Calculated properties

crystal  case  method  remark  result
(CH3)2NNH2* → CH3N(CH2)NH2* + H* on Ru(0001) precovered with 2.9 PF3/nm²  supercell area of 1.02 nm²  optB88-vdW//rev-vdW-DF2  the same calculation in rev-vdW-DF2 missed its lab check on clean surfaces' barriers  activation barrier from the adsorbed reactant 0.82 eV; energy of the transition state less that on the clean surface, both relative to the gas -0.26 eV
reaction Ir(cod)(Cp)* → Ir(Cp)* + cod* on Ir(111) precovered with 7.4 O per nm²  1.61 nm² cell, cod: 1,5-cyclooctadiene  optB88-vdW//rev-vdW-DF2  the same calculation in rev-vdW-DF2 missed its lab check on clean surfaces' barriers; DFT didn't follow the whole path  activation barrier from the adsorbed reactant 1.22 eV
surface reaction Al(CH3)Cl2_ads → Al(CH3)Cl_ads + Cl_ads on single-crystal Rh(100)  -  optB88-vdW//rev-vdW-DF2  the same calculation in rev-vdW-DF2 missed its lab check  activation barrier from the adsorbed reactant 0.11 eV; energy of the transition state relative to the gas-phase reactant -2.22 eV
the reaction MoCp(CO)2(NO)* → MoCp(CO)2* + NO* on Mo(321) precovered with 10.8 H per nm²  1.67 nm² cell  optB88-vdW//rev-vdW-DF2  the same calculation in rev-vdW-DF2 missed its lab check on clean surfaces' barriers; an adsorbed state may be short-lived; a lower path, on which other bonds change too, may exist  activation barrier from the adsorbed reactant 0.89 eV